DFT results

## tetragonal As3BiHf4Sc4 (I4mm, tetragonal)
PET-OMAD-S (machine-learned potential) results
mean atomic volume: 20.4 Å3/atom

## monoclinic AsAuCa2O6 (C2/m, monoclinic)
MACE-MPA-0 (machine-learned potential) results
mean atomic volume: 12.9 Å3/atom

## monoclinic Au2Sn2Sr3 (C2/m, monoclinic)
PET-OMat-S (machine-learned potential) results
mean atomic volume: 31.5 Å3/atom

## tetragonal LaMg2Zn2 (I4/mmm, tetragonal)
PET-OMat-S (machine-learned potential) results
mean atomic volume: 23.2 Å3/atom

## orthorhombic Cu4GeS8SiZn2 (Amm2, orthorhombic)
DFT (r2SCAN) results
mean atomic volume: 18.2 Å3/atom

## Ti4NbGe3 (I4/mcm)
PET-OMAD-S (machine-learned potential) results
mean atomic volume: 15.7 Å3/atom

## monoclinic AlAs2Cd2GaS2 (Pm, monoclinic)
DFT (PBEsol) results
mean atomic volume: 23.5 Å3/atom

## tetragonal PdSi2Ti2 (P4/mbm, tetragonal)
hybrid DFT (HSE06) results
mean atomic volume: 14.6 Å3/atom